Simulation summary

BeMgO2(102) surface (#122) | r²SCAN | surface energy 1.4 J m-2
W2Ca9O9 (#139) | r²SCAN | modulus of rigidity (G) 85 GPa | E-modulus 209 GPa
PdRhCoFe2 (#107) | r²SCAN | volume per atom 13 Å^3/atom
NdGeC6 (P6/mmm) | r²SCAN+D4 | bulk modulus K 133 GPa
Cu2PoO4 (#88) | r²SCAN | largest atom-resolved magnetic moment 0.60 μB | μ_0M_s 0.00 T | magnetic energy difference ΔE = E_other − EFM (lowest-energy other order) -16 meV per magnetic atom
orthorhombic VSmO3 | r²SCAN+U | bulk modulus K 193 GPa
MoNb2Ge2(211) surface (#127) | r²SCAN | surface energy 1.6 J m-2
W2AlCsO8 (#63) | r²SCAN | formation energy from the elements -2.5 eV per atom